Computed values

## gas-phase dissociation ZrCpCl3 → ZrCl3 + Cp
PBE0-D3(BJ)//ωB97X-D3(BJ) results
remark: not checked against measurements
BDE at 0 K: 4.17 eV

## reaction Ru(C6H6)(chd)(g) + 31 O3(g) → Ru(s) + 12 CO2(g) + 31 O2(g) + 7 H2O(g), chd: 1,3-cyclohexadiene
r2SCAN+rVV10//rev-vdW-DF2 results
remark: this method missed its lab check, putting depositions too far uphill
E_elec(products) − E_elec(reactants): -120.48 eV
Gibbs reaction energy at 200 °C, all gases at 1 bar each: -132.47 eV
Gibbs reaction energy at 300 °C, all gases at 1 bar each: -135.10 eV
Gibbs reaction energy at 400 °C, all gases at 1 bar each: -137.65 eV

## amorphous SiO2 film surface with an areal OH density of 4.1/nm², bis(ethylbenzene)molybdenum adsorbed on a full inhibitor layer of trimethoxy(propyl)silane (bound by Si(nPr)(OMe)3 + H* → SiC5H13O2* + CH4O; 2.8 per nm²), supercell area of 1.45 nm²
HSE06-D3(BJ)//r2SCAN+rVV10 results
remark: not checked against measurements; one patch of a glass that a learned potential made; the slab has a lower form
molecular ΔE_ads (negative for binding): -0.73 eV

## SiH3(NiPr2) adsorbed on an isolated graphene sheet, non-dissociative adsorption, θ = 0.77 nm⁻²
r2SCAN+rVV10 results
surface preparation energy (distortion to the adsorption geometry): 0.00 eV
adsorbate distortion energy: 0.00 eV
interaction energy of the strained adsorbate and surface in the distortion/interaction analysis: -0.54 eV
dispersion component of the adsorption energy from the nonlocal correlation functional: -0.38 eV

## ordered Hf0.5Zr0.5O2 [Pc, #7], oxygen-site vacancy adjacent to a carbon atom occupying an oxygen lattice site, polar orthorhombic phase, Hf and Zr in alternate (001) planes, charge +3, spin 1/2, on the O site with 1 Hf and 2 Zr at a mean 2.11 Å and the O site with 2 Hf and 1 Zr at a mean 2.11 Å, about C1 symmetry, nucleus: C with 1 O at 1.40 Å, 2 Hf at 2.19 to 2.42 Å and 1 Zr at 2.27 Å, part of the defect and with the most spin
DD-PBE0 on HSE06 geometries results
isotropic HFCC for ¹³C: 57.1 MHz
dipolar ¹³C hyperfine coupling constant T (A∥ = a_iso + 2T): 63.0 MHz
Voronoi spin population of the atom: 0.651 electrons

## silicon-I, germanium interstitial defect, net magnetization 0 μB (q = +2), 1 μB (q = +1)
DD-r2SCAN results
remark: one charge is never the lowest (negative U); from an extrapolated curve; such values missed their lab check
Franck–Condon relaxation energy in charge state +1 after a vertical transition from charge state +2: 0.14 eV
SHR in charge state +1, from the geometry of charge state +2: 12

## non-crystalline Si3N4 functionalized with NH2 at 4.3 groups/nm² and NH at 4.3 groups/nm², C atom (in C4F5; bonded to 2 C and F; C-C 1.35 to 1.43 Å, C-F 1.36 Å) of reacted hexafluorobutadiene (split into C4F5 (on N) and F (on Si)), coverage = 0.86/nm2
PBEsol ΔSCF on r2SCAN+rVV10 geometries results
remark: not checked against measurements; one small patch, and a learned potential made the glass; the surface is metastable, as it has a lower form; other products may be lower
core-level C 1s binding-energy shift (relative to C bonded to 2 C and F in gaseous C4F6): -3.57 eV

## the gas-phase dissociative ionization e⁻ + Ti(C5Me5)(OMe)3 → Ti(OMe)3⁺ + C5Me5 + 2 e⁻
ωB97M-V//ωB97X-D3(BJ) results
remark: not checked against measurements
thermochemical threshold at 0 K: 9.62 eV

## surface decomposition of SiBr2CH3* to SiBrCH3* + Br* on the Si termination of tetragonal-phase WSi2(112)
r2SCAN+rVV10//rev-vdW-DF2 results
remark: the same calculation in rev-vdW-DF2 missed its lab check; no saddle, as the path falls straight to the products
forward barrier on the proposed reaction coordinate, measured from the adsorbed reactant: 0.37 eV

## the gas-phase reaction P(NEtMe)3 + H2O → P(NEtMe)2(OH) + HNEtMe
PBE0-D3(BJ) results
remark: not checked against measurements
ΔH(298 K) of reaction: -16.3 kJ/mol
ΔS_rxn at 298 K and 1 bar: 40 J/(mol K)

## PH2 adsorbed on θ-CuAl2(001) with Al termination
rev-vdW-DF2 results
remark: this method missed its lab check
formation energy relative to PH3(g) and H2(g): -0.88 eV

## gas-phase reaction PH2(nPr) → PH2 + nPr
CCSD(T)//PBE0-D3(BJ) results
BDE_298: 291.0 kJ/mol

## a rearranged form of fluorinated rutile TiO2(110), with terminal F and bridging F, after adsorbing 1.7 HF per nm², 1.15 nm² cell
r2SCAN+rVV10 results
remark: a rebuilt layer, which a real surface needn't reach; sensitive to the slab's thickness
average Bader atomic charge before the modification, for lifted surface Ti bonded to 1 of the added F: 2.41 e
Bader charge after modification (mean), lifted surface Ti bonded to 1 added F: 2.51 e
mean length of the intact back bonds to F, O before the modification (lifted surface Ti bonded to 1 F of the added atoms): 1.974 Å
mean length of the intact back bonds to F, O after the modification (lifted surface Ti bonded to 1 F of the added atoms): 1.972 Å

## the reaction MoO2F2(g) + 2 NH3(g) → Mo(s) + N2(g) + 2 H2O(g) + 2 HF(g)
r2SCAN+rVV10//rev-vdW-DF2 results
remark: this method missed its lab check, putting depositions too far uphill
E_elec(products) − E_elec(reactants): 2.22 eV
Gibbs reaction energy at 200 °C, all gases at 1 bar each: 0.86 eV
Gibbs reaction energy at 300 °C, all gases at 1 bar each: 0.60 eV
Gibbs reaction energy at 400 °C, all gases at 1 bar each: 0.33 eV

## interstitial H near the interface of Si3N4 on the polar faces of Al0.25Ga0.75N, 1.2 Å into the Al0.25Ga0.75N from interface 1, the metal face, (0001), of Al0.25Ga0.75N against Si3N4, bonded to 1 N at charge +1, bonded to 2 Al + 1 Ga at charge -1
HSE06 hybrid DFT results
remark: one site in one model; its depth differs with its charge; this method missed its lab check; includes rebonding
1D configuration coordinate offset ΔQ, charge states +1/-1: 7.8 amu^½ Å

## Si2H6(a) → SiH3SiH2(a) + H(a) on the Rh(111) surface with a preadsorbed chlorine density of 4.0 atoms/nm², A = 1.01 nm²
harmonic transition-state theory on optB88-vdW//rev-vdW-DF2 results
remark: the same calculation in rev-vdW-DF2 missed its lab check on clean surfaces' barriers; a bond is so stretched that an adsorbate may be little more than its pieces; an adsorbed state may be short-lived; the saddle is mainly another motion than the bond's breaking
log10(k_rev/s⁻¹) at 300 °C, per site at unit coverages: -10.9